DFT results

La1 Mo2 O8 Tl1 (I-4), neutral thallium vacancy / DFT-r2SCAN / total magnetic moment difference (cell with one vacancy minus perfect cell): 0.00 Bohr magnetons